With PBE, we obtain for ordered InAs0.5Sb0.5 in No. 115 a lowest zone-center optical phonon frequency (negative if imaginary) of 44.24 cm⁻¹.
With r2SCAN, we obtain for KRuO4 (potassium tetraoxoruthenate(VII)) in No. 88 (remark: doubtful) an electronic DOS in a window of about ±0.4 eV centered on the Fermi energy of 0.428 states/eV per atom and a spin polarization near the Fermi level of 82.67 %.
With PET-OMat-S (machine-learned potential), we obtain for HfTi2VO8 in Cmmm (-0.8% biaxial strain in the (010) plane) a V/N of 11.0 Å³ per atom.
With PBE, we obtain for NaLaW2O8 in I-4 (+3% uniaxial strain along [001]) a V/N of 14.6 Å³ per atom.